{"compound": "BCl3 adsorbed on hydroxylated bixbyite In2O3(111), with 3.4 bridging OH per nm²", "system": "coverage 0.56 per nm², intact", "method": "r2SCAN+rVV10", "shortest bond from adsorbate Cl to surface In [Å]": 2.76, "shortest bond from adsorbate B to surface O [Å]": 1.41, "shortest hydrogen bond (O-H···Cl, from the surface's H to the acceptor) [Å]": 2.44, "largest change in B-Cl bond length on adsorption [Å]": 0.201}
{"compound": "Si2Cl6 adsorbed on a bare amorphous InGaZnO4 slab", "system": "molecular adsorption, coverage 0.86 nm⁻²", "method": "r2SCAN+rVV10", "remark": "one small patch, and a learned potential made the glass; at best metastable, as a reacted form is lower in r2SCAN+rVV10", "shortest bond from adsorbate Cl to surface In [Å]": 2.75, "shortest bond from adsorbate Cl to surface Zn [Å]": 2.41, "shortest bond from adsorbate Si to surface O [Å]": 1.68, "largest change in Si-Cl bond length on adsorption [Å]": 0.159, "largest change in Si-Si bond length on adsorption [Å]": 0.148}